diamond cubic Si, B substitutional neighboring an interstitial F atom (B_Si–Fᵢ), charge 0, C1 but nearly Cs symmetry, local vibrational mode: the highest of 4, mainly a stretch of Si-B by r2SCAN → wave number within the harmonic approximation 682 cm-1, vibrational wavenumber in the harmonic approximation using a cell with 64 sites and a single k point 664 cm-1, harmonic LVM frequency for ¹⁰B instead of ¹¹B at the defect B site 709 cm-1, ω_harm (²⁸Si → ³⁰Si at one Si 1.77 Å from defect F) 679 cm-1
rock salt Ga0.75Sc0.25N with Al on 50% of the cation sites, stress-free, one quasi-random Al24Sc12Ga12N48 cell by r²SCAN+rVV10 → average Bader charge of Al 2.52 e, average Bader charge of Sc 1.90 e, average Bader charge of Ga 1.73 e, average Bader charge of N -2.17 e
interstitial H near the Al₂O₃/GaN(0001) interface, 0.8 Å into GaN from interface 2, N face (0001̄) of GaN against Al₂O₃, bonded to 1 N at charge +1 and to 3 Al at charge -1 by HSE06 (remark: one site in one model; the H stays a proton, with its electrons on the stack's own atoms; its depth differs with its charge; this method missed its lab check) → effective U for charge state 0 -3.23 eV
porous organosilicate glass (SiCOH) with a CH3:Si ratio of 2:3 (Si₂₇C₁₈O₄₅H₅₄ model), one Ar atom, at the bottleneck of one simulation cell, centered 2.52 Å from the nearest atom of the unperturbed glass, shortest guest–host contact Ar···H 2.83 Å by r²SCAN+rVV10 (remark: not checked against measurements; the glass is a bond-switching model) → overall permeation barrier along the optimal minimum-energy path (MEP) through the glass, referenced to the isolated gas species -0.10 eV, energy barrier for diffusion along the easiest path through the glass (highest point minus lowest-energy site) 0.10 eV, zero-point vibrational energy correction to the permeation barrier height 0.01 eV
reaction Ti(CH3CH(CH3)O)3(NH3)* → Ti(CH3CH(CH3)O)2(NH3)* + CH3CH(CH3)O* on N/Ti-terminated TiN(100) by harmonic transition-state theory on optB88-vdW//rev-vdW-DF2 (remark: the same calculation in rev-vdW-DF2 missed its lab check on barriers) → base-10 logarithm of the forward reaction rate constant in s⁻¹ at 200 °C -1.0, base-10 logarithm of the forward reaction rate constant in s⁻¹ at 300 °C 1.5, base-10 logarithm of the forward reaction rate constant in s⁻¹ at 400 °C 3.2, 300 °C reverse rate constant per site at unit coverages, log10(k/s⁻¹) 8.2
reaction Ti(CH3)(Cp)* → Ti(CH3)* + (Cp)* on Al-terminated Al3Ti(110) by rev-vdW-DF2 (remark: this method missed its lab check; the saddle has no imaginary mode on a rigid slab; a much lower path may exist; DFT didn't follow the whole path) → intrinsic activation energy of the surface step, from the adsorbed reactant 1.83 eV
amorphous InGaZnO4, O atom (bonded to 1 In, 1 Ga and 2 Zn; to 1 In, 1 Ga and 1 Zn without the defect; 2.62 Å from the defect) at interstitial H (charge -1; as H on metal; nearest metals Ga at 1.5 Å, Zn at 2.3 Å, Ga at 2.5 Å, Ga at 2.9 Å and Zn at 3.0 Å) by r2SCAN (remark: not checked against measurements; a learned potential made the glass; the structure isn't a minimum in HSE06; usually not the lowest form at this charge; without the cell's charged background, about 0.2 eV higher per unit of positive charge; with the core hole its sign may differ) → O 1s BE shift (initial state only) vs. mean O BE of the defect-free film -0.41 eV, initial-state oxygen 1s core-electron binding energy minus that of the same atom without the defect 0.11 eV
Cu_3 on clean TiC(100), most stable three-dimensional or standing geometry by r²SCAN+rVV10 → shortest Cu-Cu distance in the cluster 2.31 Å, shortest adsorbate–C(surface) distance 1.89 Å, net atomic charge summed over the cluster, Bader method 0.18 e, total Hirshfeld spin moment of the cluster 0.0 μB, adhesion energy relative to the free cluster frozen in its supported geometry (positive = bound) 5.34 eV
Ni(CO) adsorbed on Ni(111) by r²SCAN+rVV10//rev-vdW-DF2 (remark: the same calculation in rev-vdW-DF2 missed its lab check) → formation energy referenced to solid Ni and gas-phase CH₄, H₂O and H₂ 2.19 eV
amorphous In-Ga-Zn-O (In:Ga:Zn = 3:1:1), O atom (bonded to 2 In and 1 Ga; 2.81 Å from the defect) at an O vacancy (charge 0; the missing O was bonded to 3 In and 1 Ga; nearest metals In at 1.7 Å, Ga at 1.7 Å, In at 2.6 Å, In at 2.8 Å and In at 3.5 Å) by r2SCAN (remark: such values missed their lab check; a learned potential made the glass; the sign means little, as η is near 1) → oxygen-17 quadrupolar coupling C_Q 4.61 MHz, η (EFG) 0.96
silicon incorporated at one aluminum lattice site in the surface plane of Al-terminated gamma-phase TiAl(110), indices in the basis of the four-atom cell's lattice vectors by RPBE on rescaled rev-vdW-DF2 geometries (remark: the same calculation in rev-vdW-DF2 missed its lab check on pure metals) → Si-for-Al substitution energy vs. solid silicon and aluminum -0.41 eV, segregation energy ΔE_seg referenced to a like site 5.5 Å beneath the surface (negative values favour this site) -0.12 eV
single Ta adatom on bare θ-TaN(0001), ending in Ta by rev-vdW-DF2 → shortest distance to an Ta atom at the transition state of the lowest-barrier hop 2.59 Å, elevation above the unadsorbed surface's outermost atom at the activated state of the easiest hop 2.05 Å, q_Bader(TS), lowest-barrier hop -0.11 e, unsigned Hirshfeld spin moment of the adatom in the transition state for the easiest hop 1.10 μB